Formula; System; Functional; Remark; Formation energy referenced to the neutral as-built site, charge state 0 [eV]
a regular Si atom (as a self-trapping site) near the interface of HfO2/SiO2 on Si0.75Ge0.25(001) strained to Si; 2.4 Å into the amorphous SiO2 from interface 4, the lower (001) face of Si0.75Ge0.25 against SiO2, at a site bonded to 4 O, Fermi level at the VBM of Si0.75Ge0.25; r²SCAN; "one site in one model; not checked against measurements"; 0.00
regular O atom (as a self-trapping site) near the interface of SiO2 on the polar faces of 4H-SiC (model 3); 1.1 Å into the amorphous SiO2 from interface 1, the Si face, (0001), of 4H-SiC against SiO2, at a site bonded to 2 Si, Fermi level at the VBM of 4H-SiC; HISS; "one site in one model; not checked against measurements"; 0.00
regular As-As bond near the Al2O3/As-terminated GaAs(001) interface; 1.5 Å into the GaAs from interface 2, the lower As-terminated (001) face of GaAs against Al2O3, at a site bonded to 1 Al + 1 As + 2 Ga, Fermi level at the VBM of GaAs; r²SCAN; "one site in one model; a lower state of another sort isn't counted; not checked against measurements"; 0.00